Calculated properties

hybrid DFT (HSE06) predicts that Pt in an interstitial position in zincblende aluminum monophosphide in F-43m, No. 216 has a distance from the Pt atom to its nearest neighbour, P (charge +2) of 2.17 Å and a distance from the Pt atom to its nearest neighbour, P (charge +1) of 2.32 Å.